crystal & symmetry & system & theory & remark & result \\
\hline
Ta$_{2}$V$_{3}$Mo & R-3m & - & r2SCAN & - & volume per atom 15.4 Å³ per atom \\
MgLaPdAg (11-20) surface & R3m & film thickness 9.3 Å & PBEsol & - & density of states N(E) averaged over approximately E$_{F}$ ± 0.2 eV 0.615 states/eV per atom \\
V$_{5}$RuSi$_{2}$ & P-4m2 & neutral vacancy on the vanadium sublattice (site 2 of 2), cell size N$_{atoms}$ = 32 & r2SCAN & - & density of states N(E) averaged over approximately E$_{F}$ ± 0.4 eV 0.656 states/eV per atom \\
Pd$_{3}$AuSn (001) surface & C2/c & film thickness 9.2 Å & r2SCAN & - & mean nearest-neighbor separation 2.736 Å; z$_{max}$ − z$_{min}$ of the slab's atomic positions 7.170 Å; min. internuclear distance 2.689 Å \\
Ir$_{8}$In & I4/mmm & - & r2SCAN+SOC & - & calculated energy band gap 0.00 eV \\
Ag$_{2}$BiSbO$_{2}$S$_{2}$ & Imma & - & r2SCAN+D3(BJ) & doubtful & m$_{h}$* (harmonic average over directions) 0.480 m₀ \\
CoPd$_{3}$ (11-20) surface & R-3m & film thickness 6.7 Å & SevenNet-0 (machine-learned potential) & - & E$_{surf}$ 1.60 J m-2 \\
VGe2 & P6222 & (11-20) surface, 6.3 Å film & r2SCAN & - & mean nearest-neighbor separation 2.523 Å; z$_{max}$ − z$_{min}$ of the slab's atomic positions 4.932 Å; min. internuclear distance 2.499 Å \\
MgPd$_{5}$Ag$_{4}$ (110) surface & P4/mmm & film thickness 6.7 Å & r2SCAN & doubtful: the cells may differ in a second way, such as a distortion that only some of them made, so their differences needn't come from the stated change & work function Φ 4.70 eV \\
NbMo2Pt & Ama2 & (110) surface, 10.2 Å film & PBEsol & - & work function Φ 4.41 eV \\
Mo$_{2}$AlSiGe$_{2}$ & Amm2 & - & WC & doubtful: it includes the strain energy of another functional's geometry & alloy formation enthalpy from the I4mm parent compounds MoAlGe and MoSiGe -14.57 meV per atom \\
Y$_{4}$Ni$_{4}$Ga & C2/m & - & r2SCAN & - & volume per atom 19.2 Å³ per atom \\
Ni5Cu2Ga & I4/mmm & neutral Ga vacancy, 32-atom cell, from the pure elements & N12 & doubtful: it includes the strain energy of another functional's geometry & formation energy 3.68 eV \\
Ba$_{3}$Sn$_{2}$O$_{7}$ & P2/m & Na replacing Ba (8-fold site), 1 in every 6 substituted & PBEsol & doubtful: it relaxed to a cell whose proportions differ from the given one's by over 8% & total spin magnetic moment of the cell 1 Bohr magnetons; largest on-site spin moment 0.201 Bohr magnetons \\
RbAuC$_{2}$ (110) surface & P4/mmm & film thickness 15.8 Å & SCAN & doubtful: it includes the strain energy of another functional's geometry & E$_{surf}$ 0.16 J m-2 \\
zinc tetracyanoborate & - & neutral vacant C site (Vac$_{\mathrm{C}}$) (site 2 of 2) in a sheet, calculated in a cell of 19 atoms & GAM & doubtful & CBM depth below vacuum 5.29 eV \\
Ca3AuSn3Ge2 & P31m & neutral Ge vacancy, 27-atom cell & PBEsol & - & density of states N(E) averaged over approximately E$_{F}$ ± 0.4 eV 0.408 states/eV per atom \\
BaPbTi$_{2}$O$_{6}$ & Amm2 & neutral Pb-on-Ti antisite defect, cell size N$_{atoms}$ = 30 & PBEsol & - & mean outward relaxation of the nearest neighbours around the defect 0.143 Å; maximum host-atom displacement 0.204 Å \\
In$_{3}$GaAs$_{3}$Sb & P1 & neutral As interstitial, cell size N$_{atoms}$ = 32 & r2SCAN & - & total spin magnetic moment of the cell 1.007 Bohr magnetons; largest on-site spin moment 0.214 Bohr magnetons \\
TlMnVBr$_{6}$ & P312 & neutral H interstitial, 27-atom supercell, elemental reference states & PBEsol & - & formation energy 0.79 eV \\
RbCuCl3 & I4/mcm & (100) surface, 10.5 Å film & r2SCAN & - & work function Φ 6.51 eV \\
YFeIn5 & P4/mmm & neutral Y-on-In antisite (12-fold site), 28-atom cell & r2SCAN & - & density of states N(E) averaged over approximately E$_{F}$ ± 0.4 eV 0.426 states/eV per atom; total spin magnetic moment of the cell 0.000 Bohr magnetons; largest on-site spin moment 2.665 Bohr magnetons \\
Ca$_{2}$HgBr$_{6}$ & C2/m & - & HSE06+D3(BJ) & doubtful: it includes the strain energy of another functional's geometry & formation enthalpy -1.87 eV/atom \\
SrBiO$_{2}$Br & P2$_{1}$/m & Ti replacing Bi, 1 in every 6 substituted & PBEsol+U & - & total spin magnetic moment of the cell 0.999 Bohr magnetons; largest on-site spin moment 0.789 Bohr magnetons \\